First-principles data

Task: estimate the r2SCAN+D3(BJ) result for a (10-10) slab of Ba<sub>2</sub>NF (#166) (10.2 Å thin film).
Answer: work function 1.79 eV

Q: What does WC give for a (100) slab of TiFePt<sub>2</sub> (#139) (5.8 Å thin film) (remark: doubtful)?
A: The work function is 4.30 eV.

Q: What does DFT (r2SCAN) give for the (110) surface of TaRu2In (Fm-3m) (4.5 Å film)?
A: The work function is 4.64 eV.

Q: What does BEEF-vdW give for the (110) surface of CaZnP (C2/m) (11.2 Å film)?
A: The work function is 3.97 eV.

Q: What does HSEsol give for the (11-20) surface of AuCu2Sn3 (R-3) (3.6 Å film)?
A: The work function is 4.46 eV.

Task: estimate the hybrid DFT (HSE06) result for the (100) surface of CsNaSb (I4/mmm) (8.2 Å film) (remark: doubtful: this k-mesh is coarse for a metal).
Answer: work function 2.70 eV

Q: What does mBEEF give for a slab cut parallel to the (11-20) plane of BaPdAgZn (thickness of about 9 Å, with substitution of the outermost Ag by Cu)?
A: The work function is 3.17 eV.

Q: What does DFT (LDA) give for a (311) slab of simple cubic Po (7.0 Å thin film)?
A: The work function is 5.19 eV.

Task: estimate the r2SCAN+rVV10 result for the (100) surface of Zr3FeCu (C2/m) (15.7 Å film).
Answer: work function 2.93 eV

Q: What does r2SCAN+D3(BJ) give for a (11-20) slab of La<sub>3</sub>ZnN (#167) (10.6 Å thin film)?
A: The work function is 2.18 eV.

Q: What does DFT-PBEsol give for a (101) slab of Mg<sub>4</sub>ZnIn<sub>5</sub> (#123) (6.3 Å thin film)?
A: The work function is 3.98 eV.

Task: estimate the DFT-PBEsol result for a (100) slab of LaPt<sub>2</sub>Ge (#62) (7.6 Å thin film).
Answer: work function 4.63 eV

Q: What does mBEEF give for a (100) film of Hf4Ru3Ir (about 11 Å thick ({110} on the underlying cubic axes))?
A: The work function is 4.47 eV.

Task: estimate the DFT (r2SCAN) result for a (11-20) slab of BaPdNiGa (#160) (6.4 Å thin film).
Answer: work function 3.04 eV

Q: What does hybrid DFT (HSE06) give for a (10-10) slab of PdNi<sub>3</sub> (#166) (3.7 Å thin film) (remark: doubtful)?
A: The work function is 4.37 eV.

Q: What does DFT-PBEsol give for the (001) surface of Y3Pt2Ni (P21/m) (10.5 Å film)?
A: The work function is 2.56 eV.

Task: estimate the DFT (r2SCAN) result for the (001) surface of Pd8AuSn2 (Immm) (12.0 Å film).
Answer: work function 4.79 eV

Q: What does hybrid DFT (HSE06) give for a (10-10) slab of La<sub>3</sub>Rh<sub>2</sub>CuIn<sub>3</sub> (#189) (13.0 Å thin film) (remark: doubtful)?
A: The work function is 2.62 eV.

Q: What does DFT (r2SCAN) give for a slab cut parallel to the (0001) plane of Ni<sub>2</sub>Sn<sub>3</sub> (~12 Å thick)?
A: The work function is 3.99 eV.

Q: What does r2SCAN+SOC give for a (110) slab of Sc<sub>3</sub>Zn<sub>2</sub>Ga (#123) (4.7 Å thin film)?
A: The work function is 3.80 eV.

Task: estimate the hybrid DFT (HSE06) result for an As-for-S substitution in a sheet of WSTe (1/12 substitution) (remark: doubtful).
Answer: work function 5.03 eV

Q: What does DFT (r2SCAN) give for a (001) slab of V<sub>2</sub>WSi<sub>6</sub> (#21) (12.7 Å thin film)?
A: The work function is 4.10 eV.

Q: What does DFT (r2SCAN) give for a (10-10) slab of Mg<sub>2</sub>Rh (#189) (6.5 Å thin film)?
A: The work function is 4.01 eV.

Q: What does hybrid DFT (HSE06) give for the (10-10) surface of V2W (P-3m1) (7.3 Å film)?
A: The work function is 3.87 eV.

Q: What does DFT (LDA) give for a (100) slab of Hf<sub>2</sub>Ir (#139) (8.1 Å thin film)?
A: The work function is 3.42 eV.

Task: estimate the HSE06+D3(BJ) result for an isolated sheet of 1T-NbTe<sub>2</sub> (1-layer-thick film).
Answer: work function 4.75 eV

Q: What does DFT (r2SCAN) give for the (001) surface of Rh2Sn (Pnma) (12.0 Å film)?
A: The work function is 4.54 eV.

Q: What does HISS give for the (0001) surface of VNi3 (P63/mmc) (8.2 Å film)?
A: The work function is 4.96 eV.

Q: What does DFT (LDA) give for the (101) surface of Pt2Ni5 (I4/mmm) (7.9 Å film)?
A: The work function is 4.98 eV.

Q: What does DFT (r2SCAN) give for a (110) slab of ScSbSe (#129) (5.4 Å thin film)?
A: The work function is 3.46 eV.

Q: What does DFT (LDA) give for the (10-10) surface of Ca2IrZn6 (P-3m1) (9.6 Å film)?
A: The work function is 2.14 eV.

Q: What does DFT (r2SCAN) give for a (100) slab of PtAu<sub>3</sub>In<sub>2</sub> (#12) (6.3 Å thin film)?
A: The work function is 4.47 eV.